Calculated properties

| Formula | Space group | Case | Theory | Calculated largest gap near E_F [eV] | Calculated occupied-unoccupied gap [eV] | Total spin magnetic moment of the cell [μ_B] | Maximum site-projected spin moment [μ_B] |
|---|---|---|---|---|---|---|---|
| LiNbO3-type ZnGeO₃ | R3c, #161 | Cu_Zn center, on 1 of 8 sublattice sites | PBE0 | 2.014 | 0.000 | 1 | 0.668 |